{"compound": "CaY6S8", "space_group": "Fm-3m", "method": "r2SCAN meta-GGA", "first-neighbor distance r(Y–S) [Å]": 2.76, "first-neighbor distance r(Ca–S) [Å]": 2.77}
{"compound": "BaHgGa2Br8", "space_group": "R-3", "method": "r2SCAN+rVV10", "first-neighbor distance r(Ga–Br) [Å]": 2.27, "first-neighbor distance r(Ba–Br) [Å]": 3.25, "first-neighbor distance r(Hg–Br) [Å]": 3.74}